Computed values

[MS-PBEl] Nb2NiSi2 in Immm, #71: volume = 14.1 Å³/atom
[LAK] SrLaAgGe in F-43m: volume = 29.1 Å³/atom